First-principles data

Task: estimate the r2SCAN meta-GGA result for TiRuRhIr (Pmmm).
Answer: interband ε2 (3 eV) 31 and interband ε2 (5 eV) 8.6

Task: estimate the r2SCAN meta-GGA result for Rh2BaGeP (I4mm, tetragonal).
Answer: interband ε2 (0.5 eV) 25, interband ε2 (0.75 eV) 17, interband ε2 (1 eV) 17, interband ε2 (1.25 eV) 17, interband ε2 (1.5 eV) 15 and interband ε2 (2 eV) 14

Q: What does r2SCAN meta-GGA give for Pd8SbTe2 (C2/m, monoclinic)?
A: The interband ε2 (0.5 eV) is 45, the interband ε2 (0.75 eV) is 35, the interband ε2 (1 eV) is 29, the interband ε2 (1.25 eV) is 25, the interband ε2 (1.5 eV) is 24 and the interband ε2 (2 eV) is 16.

Q: What does r2SCAN meta-GGA give for Ir3NiHf4 (I4/mmm, tetragonal)?
A: The interband ε2 (0.5 eV) is 77, the interband ε2 (0.75 eV) is 54, the interband ε2 (1 eV) is 33, the interband ε2 (1.25 eV) is 22, the interband ε2 (1.5 eV) is 17 and the interband ε2 (2 eV) is 12.

Q: What does r2SCAN meta-GGA give for Pd3RhFe2 (Cmmm, orthorhombic)?
A: The interband ε2 (3 eV) is 15 and the interband ε2 (5 eV) is 5.5.

Q: What does r2SCAN meta-GGA give for Ni2In-type ytterbium dihydride?
A: The interband ε2 (3 eV) is 2.3 and the interband ε2 (5 eV) is 3.2.

Q: What does r2SCAN meta-GGA give for Ga5PtY (P4/mmm, tetragonal)?
A: The interband ε2 (0.5 eV) is 50, the interband ε2 (0.75 eV) is 32, the interband ε2 (1 eV) is 22, the interband ε2 (1.25 eV) is 21, the interband ε2 (1.5 eV) is 22 and the interband ε2 (2 eV) is 23.

Task: estimate the r2SCAN meta-GGA result for Pt3RhSb8 (R-3, rhombohedral).
Answer: interband ε2 (3 eV) 24 and interband ε2 (5 eV) 8.1